Computed values

crystal, case, method, remark, "Δ(2γ_int) per solute atom in the Rice-Wang model, solute in the as-cleaved position (negative = embrittling) [eV]"
Ag segregated at the Σ3 (112)[1-10] symmetric tilt grain boundary in fcc Rh, A = 0.71 nm² per solute, DFT (PBEsol), only its sign in r2SCAN was checked against measurements, -0.32